CrTiSiO5 in C2 / r2SCAN+U / spin polarisation of the current along its most favourable direction: 0.0 % / max. AM spin splitting: 0.00 eV / average AM spin splitting: 0.000 eV
TmMgAg in P-62m / PBE (remark: 4f moments left out) / net spin moment: 0.00 μ_B/atom
copper monochloride (CuCl) in Cmme / r2SCAN+rVV10 / formation energy per atom: -0.56 eV per atom [experiment: CuCl (F-43m): formation enthalpy = -137 kJ/mol (298 K)]
BaPrNiO4 in Amm2 / r²SCAN (remark: 4f moments left out) / net spin moment: 0.00 μ_B/atom